DFT results

## slab model of the orthorhombic Pca21 ZrO$_2$ (100) surface (free-standing, 6 cation layers), polarization along c, NH substituted for O on both surfaces, 2 per surface per 26 Å² cell
r²SCAN+rVV10 results
remark: not checked against measurements
effective co-ordination number of cation layer 1, counting inwards from each face and averaging the two: 4.9
effective co-ordination number of cation layer 2, counting inwards from each face and averaging the two: 6.5
effective co-ordination number of cation layer 3, counting inwards from each face and averaging the two: 6.7

## slab model of the orthorhombic Pca21 HfO$_2$ (101) surface (free-standing, 8 cation layers), polar c direction, ε$_∥$ = -3% (biaxial), both faces bare, their signs taken from the polarization as cut
r²SCAN+rVV10 results
remark: not checked against measurements; the film left that phase as it relaxed, and what it became depends on the search
effective coordination number (ECoN) of cation layer 1 from the positive polar face: 4.6
effective coordination number (ECoN) of cation layer 2 from the positive polar face: 6.4
effective coordination number (ECoN) of cation layer 3 from the positive polar face: 6.2
effective coordination number (ECoN) of cation layer 4 from the positive polar face: 6.4
effective coordination number (ECoN) of cation layer 5 from the positive polar face: 6.4
effective coordination number (ECoN) of cation layer 6 from the positive polar face: 6.2

## antipolar o-Hf$_{0.5}$Zr$_{0.5}$O$_2$ (100) film (Pbca, freestanding, 6 cation layers thick), clean film at a biaxial strain of -1.5%, Hf planes alternating with Zr planes, indexed to a 10.0 × 5.2 × 5.1 Å bulk cell
r²SCAN+rVV10 results
remark: not checked against measurements
layer-resolved ECoN, cation layer 1 from the higher-E$_{vac}$ surface: 5.0
layer-resolved ECoN, cation layer 2 from the higher-E$_{vac}$ surface: 5.9
layer-resolved ECoN, cation layer 3 from the higher-E$_{vac}$ surface: 6.9
layer-resolved ECoN, cation layer 4 from the higher-E$_{vac}$ surface: 6.9
layer-resolved ECoN, cation layer 5 from the higher-E$_{vac}$ surface: 6.9
layer-resolved ECoN, cation layer 6 from the higher-E$_{vac}$ surface: 5.5